DFT (r2SCAN) run on CoPt3Cu5 (space group Fmm2) finished: ΔEf = -0.1 eV per atom
r2SCAN+D4 run on tetragonal HgZnSTe (space group P-4m2) (remark: doubtful: it includes the strain energy of another functional's geometry) finished: ΔEf = -0.4 eV per atom
PET-OMAD-S (machine-learned potential) run on monoclinic Al2In3GaN2As4 (space group Cm) finished: ΔEf = -0.1 eV per atom
MACE-MPA-0 (machine-learned potential) run on orthorhombic SrCa3AgPd3 (space group Pmm2) finished: ΔEf = -0.6 eV per atom
hybrid DFT (HSE06) run on cubic PtCuAl (space group F-43m) (remark: doubtful: it includes the strain energy of another functional's geometry) finished: ΔEf = -0.5 eV per atom
DFT (r2SCAN) run on tetragonal V5W4Ru (space group P4/mmm) finished: ΔEf = -0.2 eV per atom
MACE-MPA-0 (machine-learned potential) run on hexagonal HgP2 (space group P6_3/mmc) finished: ΔEf = 0.0 eV per atom
DFT (LDA) run on orthorhombic Nb3WC4 (space group Fmm2) (remark: doubtful: it includes the strain energy of another functional's geometry) finished: ΔEf = -0.2 eV per atom
DFT-PBEsol run on orthorhombic Ag2CdGeSTe3 (space group Ama2) finished: ΔEf = -0.1 eV per atom
DFT (r2SCAN) run on rhombohedral YNiCuZn (space group R3m) finished: ΔEf = -0.3 eV per atom
PET-MAD-S 1.6 (machine-learned potential) run on orthorhombic B4AlSbP2As2 (space group Imm2) finished: ΔEf = -0.1 eV per atom
N12 run on rhombohedral InGa4N2As3 (space group R3m) (remark: doubtful: it includes the strain energy of another functional's geometry) finished: ΔEf = 0.1 eV per atom